DFT results

Compound, Case, Functional, Remark, Quadrupole coupling C_Q of ⁷¹Ga [MHz]
amorphous InGaZnO4 of low density (5.24 g/cm³), "Ga atom (bonded to 5 O; 3.73 Å from the defect) at interstitial H (charge +1; as a hydroxyl; nearest metals Ga at 2.4 Å, Ga at 2.5 Å, Ga at 2.5 Å, Ga at 2.6 Å and Zn at 2.8 Å)", LAK on r²SCAN geometries, such values missed their lab check; a learned potential made the glass, -21.1
amorphous Ga2O3, "Ga atom (bonded to 5 O; 3.96 Å from the defect) at an O vacancy (charge 0; the missing O was bonded to 3 Ga; nearest metals Ga at 1.4 Å, Ga at 1.5 Å, Ga at 2.3 Å, Ga at 3.2 Å and Ga at 3.6 Å)", HSE06 on r²SCAN geometries, such values missed their lab check; a learned potential made the glass, 26.7